Computed values

ordered PtS1.25Se0.75 (No. 8) | mBJ | directionally averaged hole effective mass (harmonic mean) 0.874 m0